Simulation summary

crystal	system	theory	remark	result
amorphous In-Zn mixed oxide with a molar In-to-Zn ratio of 5:1	O atom (of a hydroxyl; neighbours In at 2.28 Å (which has 6 O), In at 2.29 Å (6 O), In at 2.45 Å (6 O); H at 0.996 Å; 1.0 Å from the defect) at interstitial H (charge -1; as a hydroxyl; nearest metals In at 2.6 Å, In at 2.8 Å, In at 2.8 Å, In at 2.8 Å and In at 2.8 Å)	LAK ΔSCF on r2SCAN geometries	a learned potential made the glass; it may ionize in a larger cell; metals trap two of the electrons, and in HSE06 such forms are almost never as stable as charge +1; includes a lasting rearrangement of the glass; without the cell's charged background, about 0.2 eV higher per unit of positive charge	ΔBE(O 1s) relative to the O mean in the defect-free film 1.30 eV
amorphous Al2O3/monolayer WSe2 stack	O atom (bonded to 2 Al at 1.68 to 1.72 Å with an angle of 116°; 0.0 Å from the defect's centre; 1.5 Å into the amorphous Al2O3 from the interface) at an O dangling bond (backed by two Al) (charge -1; 1.5 Å into the amorphous Al2O3 from the interface) in a stack	HSE06 ΔSCF on HSE06+D3(BJ) geometries	atoms' shifts narrowly missed their lab check; one small model of the interface	ΔBE(O 1s) vs. the interior mean of defect-free amorphous Al2O3 -1.91 eV